formula & space group & case & experiment & method & remark & result \\
\hline
CoNi$_2$B$_3$ & Amm2 & - & - & PET-OMat-S (machine-learned potential) & - & mean atomic volume 8.0 Å^3/atom \\
WMoS$_2$Se$_2$ & Pm & +1% biaxial strain in the (001) plane & - & rev-vdW-DF2 & doubtful: it includes the strain energy of another functional's geometry & strain energy per atom -2.642 meV per atom \\
PdCoOSe & R3m & -0.75% uniaxial strain along [0001] & - & PBEsol & - & lattice parameter a 3.113 Å; lattice parameter c 19.62 Å; mass density 7.873 g/cc; mean nearest-neighbour distance 2.046 Å; d$_{min}$(Co–first shell) 2.014 Å; longest Co–neighbour distance in the first coordination sphere 2.234 Å \\
delta-WN & P-6m2 & - & a = 2.893, c = 2.826 Å (delta, hexagonal), density 15940 kg/m³ (hexagonal) & PBE & - & lattice parameter a 2.868 Å; lattice parameter c 2.902 Å; mass density 15.89 g/cc; mean nearest-neighbour distance 2.202 Å \\
Sn$_2$SiGe$_3$ & P3m1 & +1.5% biaxial strain in the (0001) plane & - & r2SCAN & - & mean atomic volume 26.9 Å^3/atom \\
CdS (cadmium(II) sulfide) & P3m1 & - & CdS (wurtzite, zincblende): hole mass 0.8 m_e (300 K) & LDA & - & directionally averaged hole effective mass (harmonic mean) 0.264 m_0 \\
Ge5Se4Te & C2/m & at 1 GPa & - & r2SCAN & - & mean atomic volume 22.7 Å^3/atom \\
Cs$_3$CuF$_5$ & P4/mbm & +1.5% uniaxial strain along [110] & - & r2SCAN & - & lattice parameter a 7.859 Å; lattice parameter c 6.577 Å; mass density 4.556 g/cc; mean nearest-neighbour distance 2.370 Å; d$_{min}$(Cs–first shell) 2.873 Å; longest Cs–neighbour distance in the first coordination sphere 3.397 Å \\